Computed values

r²SCAN with HSE06 band edges gives P incorporated on the Si sublattice (P$_{\mathrm{Si}}$) in β-Si$_{3}$N$_{4}$ (remark: this method missed its lab check) a most positive thermodynamically stable charge state of 1 e and a lowest value of q among the stable charge states of -3 e.